DFT results

Within SevenNet-0 (machine-learned potential), Cd2Mg3ZnS6 (space group Cm) is found to have an average volume per atom of 23.6 A^3/atom. TaNb2Cr2Mo (space group Cmmm) (-1.2% biaxial strain in the (010) plane) was studied in DFT-HSE06, where its electronic density of states near the Fermi level (within about 0.2 eV) equals 0.572 states/eV per atom, its total energy per atom referenced to zero strain equals 6.244 meV/atom and its average in-plane normal stress (+ tensile, − compressive) equals -5.654 GPa. Au$_2$AsPO$_8$ (space group C2) (+3.6% uniaxial strain along [010]) was studied in PET-OMat-S (machine-learned potential) (remark: doubtful: it relaxed to a cell whose proportions differ from the given one's by over 8%), where its average volume per atom equals 16.2 A^3/atom. Within PET-OMAD-S (machine-learned potential), BeZn2STeSe (space group C2) is found to have an average volume per atom of 21.1 A^3/atom. Within DFT-HSE06, CaScAu$_2$Pb$_2$ (space group P$\bar{3}$m1) is found to have an average volume per atom of 24.3 A^3/atom. ilmenite CdSnO$_3$ (-1.5% uniaxial strain along [11-20]) was studied in DFT-r2SCAN, where its ε(0) equals 11.5. Within r²SCAN-L, PdSnSb2 (space group Cmmm) is found to have an electronic density of states near the Fermi level (within about 0.2 eV) of 0.577 states/eV per atom and an average electron speed at the Fermi level of 7.337 10⁵ m/s. Within DFT-PBEsol, La$_2$PTe (space group P4/mmm) is found to have a formation energy per atom of -1.54 eV atom⁻¹. Within DFT-PBEsol, Ga$_4$AlBN$_6$ (space group R3) (-1% uniaxial strain along [0001]) (remark: without LO-TO splitting) is found to have a highest-frequency Γ mode without LO–TO splitting of 792 1/cm. Within PET-OMat-S (machine-learned potential), La$_2$AsTe (space group R$\bar{3}$m) (-1% biaxial strain in the (11-20) plane) is found to have an average volume per atom of 31.4 A^3/atom. Within DFT-PBEsol, Ga$_3$AlBSb$_5$ (space group R3m) is found to have a formation energy per atom of 0.08 eV atom⁻¹. Within WC, ordered Mg$_{0.75}$Hg$_{0.25}$Te (space group P$\bar{4}$3m) (+3% uniaxial strain along [001]) (remark: without LO-TO splitting) is found to have a highest-frequency Γ mode without LO–TO splitting of 268 1/cm. ordered Rb$_{0.5}$Li$_{0.5}$Br (space group Immm) (+1.5% uniaxial strain along [100]) was studied in DFT-r2SCAN, where its lowest optical phonon frequency at Γ (imaginary shown as negative) equals 27.22 1/cm, its mean clamped-ion dielectric constant equals 2.595 and its mean long-wavelength refractive index equals 1.611. hexagonal Pd$_2$Ge was studied in MS0, where its formation energy per atom equals -0.64 eV atom⁻¹. Mo$_3$Ag (space group P2/m) was studied in AM05, where its electronic density of states near the Fermi level (within about 0.2 eV) equals 0.798 states/eV per atom and its average electron speed at the Fermi level equals 3.909 10⁵ m/s. Within DD-r²SCANH, ordered Zn$_{0.5}$Cd$_{0.5}$SnP$_{1.5}$As$_{0.5}$ (space group P1) (+1% biaxial strain in the (001) plane) is found to have a calculated band-gap energy of 1.09 eV. Within AM05, Ta$_2$V$_3$ (space group Fmmm) (at 12 GPa) is found to have a calculated band-gap energy of 0.00 eV. Within DFT-r2SCAN, HfMo2O (space group Cmmm) is found to have a calculated band-gap energy of 0.00 eV. SrAu2SiSSe3 (space group P1) (on the lattice of SrAg2SiSSe3) was studied in DFT-PBEsol, where its electronic density of states near the Fermi level (within about 0.2 eV) equals 0.040 states/eV per atom. TaTiSi (space group P-62m) (on the lattice of ZrTiSi) was studied in DFT-r2SCAN, where its electronic density of states near the Fermi level (within about 0.2 eV) equals 0.854 states/eV per atom. Ba$_2$LaHfO$_6$ (space group C2/m) was studied in DFT-r2SCAN, where its average distance between Ba and its 5 nearest neighbours equals 2.771 Å. Within DFT-PBEsol, ordered Ga$_{0.5}$Al$_{0.5}$N (space group R3m) (+2.4% biaxial strain in the (0001) plane) is found to have an average volume per atom of 11.4 A^3/atom. Within PET-OMat-S+D3(BJ) (machine-learned potential), AgZn$_2$GaSe$_4$ (space group I$\bar{4}$2m) (+2.4% uniaxial strain along [110], other dimensions held) (remark: without LO-TO splitting) is found to have a highest-frequency Γ mode without LO–TO splitting of 239 1/cm. Within bond-order (force field), ZnTe (space group F$\bar{4}$3m) (+0.8% uniaxial strain along [111]) is found to have a total energy per atom referenced to zero strain of 0.370 meV/atom and a σ$_{uniaxial}$ (tensile > 0) of 0.543 GPa. Within DFT-HSE06, PtCu$_2$Ga (space group P4/mmm) is found to have an electronic density of states near the Fermi level (within about 0.2 eV) of 0.296 states/eV per atom, an average electron speed at the Fermi level of 8.785 10⁵ m/s, a G$_{VRH}$ of 49.72 GPa, a Hill-averaged Young's modulus of 135.4 GPa, an elastic stiffness coefficient c$_{11}$ of 210.3 GPa and an elastic stiffness coefficient c$_{12}$ of 163.3 GPa. ordered RuGe$_{0.25}$Si$_{0.75}$ (space group R3) (at 2 GPa) was studied in optB86b-vdW, where its calculated band-gap energy equals 0.18 eV. Within DFT-r2SCAN, ordered Cd$_{0.75}$Mg$_{0.25}$Se (space group R3m) (remark: without LO-TO splitting) is found to have a highest-frequency Γ mode without LO–TO splitting of 297 1/cm. Within PET-OMAD-S (machine-learned potential), CuIn$_3$As$_2$Se$_2$ (space group P$\bar{4}$m2) is found to have a G$_{VRH}$ of 22.49 GPa, a Hill-averaged Young's modulus of 59.48 GPa, an elastic stiffness coefficient c$_{11}$ of 95.14 GPa, an elastic stiffness coefficient c$_{12}$ of 28.38 GPa, an elastic stiffness coefficient c$_{13}$ of 46.01 GPa and an elastic stiffness coefficient c$_{33}$ of 71.61 GPa. Within DFT-r2SCAN, ordered Cs$_{0.5}$Rb$_{0.5}$O (space group C222$_1$) is found to have a formation energy per atom of -1.12 eV atom⁻¹. Within r²SCAN+D3(BJ)-ATM, ordered Ga$_{0.5}$Al$_{0.5}$P$_{0.375}$As$_{0.625}$ (space group Cm) is found to have a calculated band-gap energy of 1.66 eV. Within DFT (LDA), Mg4LaGa3 (space group P4/mmm) is found to have an average volume per atom of 21.3 A^3/atom. Within DFT-PBEsol, Ba2ZnCd3Ge4 (space group C222) is found to have a bulk elastic modulus of 55 GPa.